First-principles data

Fe2Pt3Ni (P4/mmm); HISS; average DOS within approximately ±0.2 eV of the Fermi level: 0.305 states/eV per atom; spin polarisation in the vicinity of the Fermi level: -28.21 %; largest atomic spin magnetic moment: 3.437 μB
Cu2Sb2S5 (C2/m), sheet, 1 layer; optB88-vdW; average DOS within approximately ±0.2 eV of the Fermi level: 0.537 states/eV per atom
ScAl4N5 (Immm); HSE; V/N: 8.9 Å3/atom
In3Al2Sb5 (I-4m2); HSE; V/N: 32.7 Å3/atom